DFT results

When the reaction O-H* + HfCl4 → O-HfCl3* + HCl at a full inhibitor layer of aniline (bound by aniline + OH* → C6H6N* + H2O; 4.2 per nm²) on amorphous HfO2 film surface with an areal OH density of 6.7/nm² (surface cell area 1.19 nm², p = 10 Pa) is calculated with transition-state theory on ωB97M-V//r2SCAN+rVV10 (remark: not checked against measurements; one patch of a glass that a learned potential made; with estimated vibrations), the log10 of the site-normalized net reaction rate in s⁻¹ at 150 °C, with competing channels neglected is -4.3, the log10 of the site-normalized net reaction rate in s⁻¹ at 250 °C, with competing channels neglected is -3.9 and the log10 of the site-normalized net reaction rate in s⁻¹ at 350 °C, with competing channels neglected is -3.6.
We ran ωB97M-V//ωB97X-D3(BJ) on the gas-phase reaction MoOCl4 + cyclo[OSiH2OSiH2OSiH2] → MoO(OSiH2OSiH2OSiH2Cl)Cl3 (second reactant: a molecular model of a siloxane ring of three Si; surface modeled: silica) and found that its Eckart tunnelling factor κ at 100 °C for the highest TS is 1, its Eckart tunnelling factor κ at 200 °C for the highest TS is 1, its Eckart tunnelling factor κ at 300 °C for the highest TS is 1 and its Eckart tunnelling factor κ at 400 °C for the highest TS is 1.
We ran transition-state theory on r2SCAN+rVV10 on the reaction Mo(CO)6 → Mo(CO)5* + CO* at a full inhibitor layer of octylphosphonic acid (bound by OctPO3H2 → PC8H18O3* + ½ H2; 5.4 per nm²) on bare W(110) surface (surface cell area 1.48 nm², p = 10 Pa) (remark: not checked against measurements; from a constrained structure, not a true saddle; the final products' energy is unknown; the inhibitors move aside, over an unknown barrier; with estimated vibrations) and found that its log10 of the site-normalized net reaction rate in s⁻¹ at 150 °C, with competing channels neglected is -102.0, its log10 of the site-normalized net reaction rate in s⁻¹ at 250 °C, with competing channels neglected is -83.0 and its log10 of the site-normalized net reaction rate in s⁻¹ at 350 °C, with competing channels neglected is -70.1.
When a Ga atom (neighbours O at 1.83, 1.84, 1.88 and 1.88 Å; nearest metal Zn at 2.85 Å) in amorphous oxide with a metal composition of In:Ga:Zn = 1:3:2 (sample 1, generated by quenching, no defect introduced) is calculated with DFT-r2SCAN (remark: not checked against measurements; a learned potential made the glass), the initial-state gallium 1s core-electron binding energy minus its mean value in the film without defects is 0.14 eV.
We ran DFT-r2SCAN on an In atom (bonded to 5 O and 1 H; to 6 O without the defect; 2.30 Å from the defect) at an O vacancy holding two H (charge +2; as one H on metal and a hydroxyl; the missing O was bonded to 3 In and 1 Zn; nearest metals Zn at 1.7 Å, In at 2.2 Å, In at 2.3 Å, In at 2.5 Å and Zn at 3.0 Å) in amorphous InGaZnO4 (remark: not checked against measurements; a learned potential made the glass; without the cell's charged background, about 0.2 eV higher per unit of positive charge; with the core hole its sign may differ) and found that its initial-state indium 1s core-electron binding energy minus its mean value in the film without defects is 0.08 eV and its initial-state In 1s core-level binding energy shift relative to the same atom in the defect-free structure is 0.37 eV.
We ran RPBE//rev-vdW-DF2 on the reaction Rh(cod)* → Rh* + cod* on Rh(111) (cod: 1,5-cyclooctadiene) (remark: a much lower path may exist; DFT didn't follow the whole path) and found that its activation barrier relative to the adsorbed reactant is 2.20 eV.
When a rearranged form of fluorinated β-Ga2O3(010), with terminal F and bridging F, after adsorbing 4.4 HF per nm² (1.37 nm² cell) is calculated with r2SCAN+rVV10 (remark: a rebuilt layer, which a real surface needn't reach), the Q_Bader (mean) of added H bound to 1 O is 0.66 e and the average H–O distance for added H with 1 bonded O neighbours is 0.995 Å.
We ran DFT-r2SCAN on a Ga atom (bonded to 4 O; 3.88 Å from the defect) at interstitial H (charge +1; as a hydroxyl; nearest metals In at 2.5 Å, Zn at 2.5 Å, Zn at 2.5 Å, Ga at 2.9 Å and In at 3.2 Å) in amorphous oxide with a metal composition of In:Ga:Zn = 1:1:2 (remark: not checked against measurements; a learned potential made the glass; without the cell's charged background, about 0.2 eV higher per unit of positive charge; with the core hole its sign may differ) and found that its initial-state gallium 1s core-electron binding energy minus its mean value in the film without defects is 0.08 eV and its initial-state Ga 1s core-level binding energy shift relative to the same atom in the defect-free structure is 0.04 eV.
We ran HSE06 ΔSCF on r2SCAN+rVV10 geometries on a C atom (in C12H29HfO4; bonded to H, O and 2 C; C-O 1.46 Å, C-C 1.51 to 1.52 Å) of reacted Hf(OiPr)4 (turned into C12H29HfO4 (with H from the slab, on O)) on α-cristobalite SiO2(101) with 4.9 Q³ silanols/nm² (surface coverage 0.61 nm⁻²) (remark: not checked against measurements; other products may be lower) and found that its core-level C 1s binding-energy shift (relative to C bonded to H, O and 2 C in gaseous Hf(OiPr)4) is 0.30 eV.
We ran DFT-r2SCAN on the C11b MoSi2 (112)[1-10] symmetric tilt GB with Mn on Mo sites (GB solute coverage = 2.44 atoms nm⁻²) and found that its minimum Mn–Si separation is 2.38 Å, its Q_Bader of solute Mn is 0.20 e and its additional expansion perpendicular to the boundary plane vs. the clean boundary is -0.03 Å.
We ran r2SCAN+rVV10 on the reaction Hf(OtBu)4 → C16H35HfO4* + H* (by C-H scission; Hf(OtBu)4 = tetrakis(tert-butoxo)hafnium) at a full inhibitor layer of pyridine (bound by pyridine → C5H4N* + ½ H2; 4.7 per nm²), less one molecule per cell, on bare Cu(111) surface (1.48 nm² surface unit cell) and found that its d(C–H) of the reacting pair at the TS is 1.80 Å, its d(H–Cu) of the reacting pair at the TS is 1.61 Å and its d(C–Cu) of the reacting pair at the TS is 2.13 Å.
We ran r2SCAN+rVV10 on wurtzite-structure GaN with 18.8% cation-site occupancy by titanium and 6.25% charge-compensating metal-site vacancies (zero external stress, random alloy modelled by one Ga36Ti9N48 SQS) and found that its density is 5.443 g/cm³, its ω_eff,⊥ of the polar phonons (⊥ c) is 550 cm⁻¹ and its ω_eff,∥ of the polar phonons (∥ c) is 499 cm⁻¹.
When the point defect F_As in cubic aluminum arsenide (q = +2, F relaxed off-site, no electron–phonon scattering, defect density 1e20 cm⁻³) is calculated with r2SCAN + T-matrix and Boltzmann transport (remark: this method missed its lab check on dopants that give free carriers; the defect's scattering is probably a little low), the phononic thermal conductivity kph at 200 K is 34.5 W/(m·K), the phononic thermal conductivity kph at 400 K is 21.7 W/(m·K) and the phononic thermal conductivity kph at 600 K is 16.6 W/(m·K).
When the asymmetric 52.2° Σ75 (3 -4 0)/(2 -11 10) grain boundary of CsCl-type RuAl with interstitial carbon (site no. 113 of 125 in order of increasing energy from a machine-learning potential, 0.75 solutes per nm²) is calculated with r2SCAN + Landauer transport (remark: this method missed its lab check on pure metals' clean boundaries), the solute-induced increase in specific grain boundary resistance is 0.242 fΩ m², the AR is 1.58 fΩ m², the average probability that an electron coming from the (3 -4 0) grain is reflected is 68.2 %, the average probability that an electron coming from the (2 -11 10) grain is reflected is 68.3 % and the specific Landauer conductance (per unit area) is 0.4315 ×10¹⁵ S/m².
We ran DFT-PBEsol on hexagonal Co6 Ge6 Hf1 [No. 191] (cell and coordinates from the r²SCAN meta-GGA) and found that its G/A (ballistic) across (0001) is 0.722 ×10¹⁵ S/m², its G/A (ballistic) across (10-10) is 0.288 ×10¹⁵ S/m², its G/A (ballistic) across (11-20) is 0.293 ×10¹⁵ S/m² and its G/A (ballistic) across (10-11) is 0.434 ×10¹⁵ S/m².
We ran r2SCAN+rVV10 on pseudomorphic Pd on Pt(100) (1 monolayer) and found that its work function Φ is 5.09 eV, its d_min between first-ML atoms and substrate Pt is 2.74 Å, its Bader charge q per atom, first atomic layer is 0.02 e, its abs(ms) per atom in the topmost layer, Hirshfeld partitioning is 0.13 μ_B and its d-band center of the top layer relative to the Fermi level is -1.90 eV.
We ran B2GP-PLYP-D3(BJ)//ωB97X-D3(BJ) on the electron-induced loss of a singly charged chlorine cation from gas-phase BCl2(OH2) leaving neutral BCl(OH2) and 2 free electrons (remark: not checked against measurements; a ligand is only loosely held, with no true bond) and found that its thermodynamic threshold energy at 0 K is 16.57 eV.
When one indium atom incorporated on the silicon sublattice of CoSi at 0.6 Å below the Co/Si-terminated (100) face (indium relaxes away from the ideal site) is calculated with rev-vdW-DF2, the Δz of In from the topmost clean-surface atoms (positive outward) is 0.72 Å, the In displacement from the ideal lattice site is 1.37 Å, the distance between In and the closest Co atom is 2.41 Å, the distance between In and the closest Si atom is 2.78 Å, the In Bader charge is 0.38 e and the Δr_max (host atoms) is 0.19 Å.
When bcc Mo(110) roughened by 0.5 monolayer of its own atoms on random lattice sites (sample-averaged (N = 2), 112 Å² surface area per cell) is calculated with PBEsol + Boltzmann transport (remark: the same calculation in r2SCAN missed its lab check), the diffuse scattering fraction 1 - p (0 for specular scattering) is 0.789, the resistivity size-effect coefficient per surface, Δρ × t, thick-film limit, average over current directions is 8.09 μΩ cm nm, the Δρ·d per surface, thick-film limit, I ∥ [001] is 9.49 μΩ cm nm and the Δρ·d per surface, thick-film limit, I ∥ [1-10] is 6.67 μΩ cm nm.
We ran r2SCAN+rVV10 on 5-atom Co cluster on the clean buckled-dimer Si(100)-p(2×2) surface (lowest-energy geometry found, no chemical reaction with the support) (remark: this method missed its lab check; an atom lies within the surface; rests on an intact structure that is metastable against reacting with the surface; its magnetic state differs between methods) and found that its Eb/n relative to isolated adatoms (positive = attractive) is 0.35 eV, its average energy per atom needed to remove all atoms of the cluster from the surface to vacuum as free atoms is 4.20 eV and its reaction energy for dissociation into adsorbed fragments of 3 and 2 atoms is 1.64 eV.
We ran rev-vdW-DF2 on the reaction Ru(acac)2(CO)2(g) + 8 O2(g) → Ru(s) + 10 CO2(g) + 2 CO(g) + 7 H2(g) (acac: acetylacetonate) (remark: this method missed its lab check, putting depositions too far uphill) and found that its reaction energy (electronic) is -27.88 eV, its Gibbs free energy change at 200 °C for gaseous reactants and products each at 1 bar is -35.12 eV, its Gibbs free energy change at 300 °C for gaseous reactants and products each at 1 bar is -36.36 eV and its Gibbs free energy change at 400 °C for gaseous reactants and products each at 1 bar is -37.61 eV.
When the reaction O-H* + Mo(MeCp)(CO)2(NO) → O-Mo(CO)2(NO)* + MeCpH (Mo(MeCp)(CO)2(NO) = dicarbonyl(methylcyclopentadienyl)(nitrosyl)molybdenum) at a full inhibitor layer of acetic acid (bound by AcOH + OH* → C2H3O2* + H2O; 5.4 per nm²), less one molecule per cell, on amorphous Al2O3 film surface with an areal OH density of 7.2/nm² (1.11 nm² surface unit cell) is calculated with ωB97M-V//r2SCAN+rVV10 (remark: not checked against measurements; one patch of a glass that a learned potential made; the reference layer relaxed to a lower form; the slab has a lower form), the E(adsorbed products) − E(separated reactants) is 1.55 eV and the reaction energy between isolated reactants and isolated products is 2.15 eV.
We ran DFT-r2SCAN on an added Cu atom in a-Si4O5N2 (0 charge state, average over supercells) (remark: a learned potential made the glass; charge or spin leaves the guest in some cells) and found that its Bader charge of Cu at the transition state of migration is 0.74 e, its net spin moment at the migration saddle point is 1 μ_B, its dNN(Cu) at the migration transition state is 1.97 Å and its glass strain energy at the top of the migration barrier is 3.00 eV.
When an ordered alloy with yttrium at a site fraction x = 1/8 on the aluminum sublattice of aluminum nitride [No. 186] (wurtzite-type, uncharged Al7YN8 cell in space group P3m1, [0001] tensile loading with all other stresses relaxed to zero) is calculated with HSE06 on r2SCAN geometries (remark: not checked against measurements; earlier instabilities weren't tested), the ideal tensile strength (ITS) estimate at the critical strain from r2SCAN is 30.2 GPa.